DFT results

formula & symmetry & functional & remark & enthalpy of formation [eV/atom] \\
\hline
AgAuCuSn & P21/m & DFT-PBEsol & - & -0.04 \\
MgCd2ZnTe4 & Cm & DFT-HSE06 & doubtful: it includes the strain energy of another functional's geometry & -0.69 \\
CaMg2Al2N4 & Cm & DFT-HSE06 & - & -1.13 \\
NbCuSn & Pnma & DFT-HSE06 & doubtful: it includes the strain energy of another functional's geometry & -0.08 \\